Simulation summary

We ran HSE06-D3//r2SCAN+rVV10 on TaCl5 on clean AlN(10-10) (coverage 1.08 per nm², reacted: split into TaCl4 (on Al and N) and Cl (on Al), 1 Ta-Cl bond opened) (remark: not checked against measurements; other products may be lower) and found that its adsorption energy of the reacted state relative to the gas-phase molecule (negative if exothermic) is -6.56 eV. When H2O2-mediated In–O bond scission in the In2O3 model cluster In(OH)F(H2O)-OIn(OH)2(H2O) in water without cleavage of the etchant's O–O bond (3 additional explicit H₂O, etchant at 1 mol L⁻¹, path starting with binding of the new group at the metal center) is calculated with PBE0-D3(BJ)/SMD//B3LYP-D4 (remark: this method missed its lab check; includes the metal's uptake of water; the metal may hold too few waters; forms with a further bridge, which can be much lower, were left out), the relative Gibbs energy of the pre-reactive complex (25 °C, separated reactants as zero) is -49.6 kJ mol⁻¹, the G_rel of the 1st TS (forming In–O bond, 25 °C, zero at separated reactants) is -30.3 kJ mol⁻¹, the Gibbs free energy of the intermediate (bond intact, new non-water ligand on the metal) relative to the separated reactants at 25 °C is -49.3 kJ mol⁻¹, the Gibbs energy of the In–O cleavage transition state (TS2) at 25 °C measured from the reactants at infinite separation is -13.6 kJ mol⁻¹ and the Gibbs free energy of the product complex relative to the separated reactants at 25 °C is -22.5 kJ mol⁻¹. When substitutional platinum on an zirconium site in a-Zr41Si11N48 (site average) is calculated with PBEsol on r2SCAN geometries (remark: not checked against measurements; a learned potential made the glass; some hops differ from the host atom's; only 1 site gave a value; sites were chosen for an easy hop of the host's atom), the vacancy binding energy, Eb, with a neighbouring Zr vacancy (positive if attractive) is -0.92 eV and the vacancy-mechanism activation energy referenced to Zr self-diffusion, ΔEm − Eb with Eb positive for attraction is -0.70 eV. When interstitial H in amorphous Sn-Zn oxide (Sn:Zn = 1:1) (155-atom sample no. 5, Fermi level at the conduction band minimum, against ½H2) is calculated with r²SCAN (remark: a learned potential made the glass; not checked against measurements), the formation energy E^f[X^q] of the lowest-energy site, q = +1 is -1.30 eV, the formation energy at the most stable site in charge state -1 (hydride only at charge -1) is 0.91 eV and the formation energy at the energetically preferred site for a hydroxyl beside a pair of trapped electrons, net charge -1 is 0.31 eV. When a Si dangling bond (backed by three C) with Sb in place of the Si near the interface of nitrided SiO2 on the polar faces of 4H-SiC (0.7 Å into the 4H-SiC from interface 1, the Si face, (0001), of 4H-SiC against nitrided SiO2) is calculated with HSE (remark: one site in one model), the net magnetic moment (spin only) in charge state +1 is 1 Bohr magnetons, the d_min of the Sb atom (bond to C, q = +1) is 2.104 Å, the partial charge of the antimony atom from intrinsic atomic orbitals, charge state +1 is 1.16 e and the largest atomic Hirshfeld spin population, on Sb, charge state +1 is 0.47 Bohr magnetons. We ran HSE06 on r2SCAN geometries on an O atom (bonded to 3 Ga; 1.68 Å from the defect) at an O vacancy with one H 3.4 Å away (charge +1; as H on metal; the missing O was bonded to 1 In and 3 Ga; the metals nearest to the vacant site are Ga at 1.8 Å, Ga at 2.0 Å, Ga at 2.2 Å, In at 2.7 Å and Ga at 3.3 Å) in amorphous In-Ga oxide (In:Ga = 1:2) (remark: such values missed their lab check; a learned potential made the glass) and found that its oxygen-17 quadrupolar coupling C_Q is 6.82 MHz. We ran DD-PBE0 on HSE06 geometries on a nearest-neighbor C_O–Si_Al pair in α-Al2O3 (charge +1, spin 1, about C1 symmetry, nucleus: O with 4 Al at 1.85 to 1.99 Å, 2.66 Å from the atom with the most spin) and found that its isotropic part of the ¹⁷O hyperfine tensor is -9.27 MHz, its ¹⁷O anisotropic HFCC A_aniso (A∥ = A_iso + 2A_aniso) is -4.00 MHz, its eQV_zz/h at the ¹⁷O nucleus is 2.28 MHz and its Voronoi spin population of the atom is 0.045 electrons. When the etch step (*Ge)(*GeH)2Ge• + NF3(g) → (*Ge)(*GeH)2GeF + NF2(g) (the dangling bond taking F from NF3) on H/Ge(110) at a coverage of one H on every top-layer Ge atom (1.36 nm² surface cell) is calculated with HSE06-D3(BJ)//r2SCAN+rVV10 (remark: this method missed its lab check on barriers; semilocal DFT tends to lower or remove radicals' barriers), the activation barrier relative to the adsorbed reactants is 0.28 eV, the transition-state energy relative to the separated reactants is 0.16 eV, the reverse barrier from the adsorbed products is 2.58 eV and the overall activation energy (maximum energy rise from any state to any later state, desorption included) is 0.28 eV. When an O atom (bonded to 2 In and 2 Zn at 1.96 to 2.34 Å) in a-InZnO (In:Zn = 1:2) (pristine, quenched model 7) is calculated with r²SCAN (remark: such values missed their lab check; a learned potential made the glass), the oxygen-17 quadrupolar coupling C_Q is -1.23 MHz and the quadrupolar asymmetry parameter ηQ is 0.44. We ran r2SCAN-D4/SMD//B3LYP-D4 with no outer waters on the aqueous conversion of [Ru(C2H3O2)2(H2O)4] (octahedral, singlet, ligand bound by 2 carboxyl O) to [Ru(C2H3O2)2(H2O)3] (octahedral, singlet, ligand bound by 3 carboxyl O) (balanced by liquid water; ligand, in any protonation state: acetate) (remark: not checked against measurements) and found that its standard free energy change ΔG° at 25 °C is 9.9 kJ mol⁻¹. When a Zn atom (bonded to 4 O; 3.57 Å from the defect) (the higher in coupling of 2 such) at an O vacancy (charge 0; the missing O was bonded to 1 In and 3 Zn; nearest metals Zn at 1.7 Å, Zn at 1.7 Å, Zn at 1.7 Å, In at 2.5 Å and In at 3.4 Å) in a-InZnO (In:Zn = 1:5) is calculated with LAK on r2SCAN geometries (remark: such values missed their lab check; a learned potential made the glass), the ⁶⁷Zn quadrupolar coupling constant C_Q is 34.0 MHz. When randomly distributed Mo_Ni substitutional defects in NiAl [#221] (6% of Ni sites, equivalent to 2.8 per 100 total lattice sites) is calculated with GGA-PBEsol, the typical Mo–Mo nearest-neighbor distance is 4.49 Å, the typical interatomic distance from molybdenum to the closest nickel atom is 2.87 Å, the typical interatomic distance from molybdenum to the closest aluminum atom is 2.54 Å, the typical Ni–Ni nearest-neighbor distance is 2.82 Å, the typical interatomic distance from nickel to the closest aluminum atom is 2.46 Å and the typical Al–Al nearest-neighbor distance is 2.83 Å.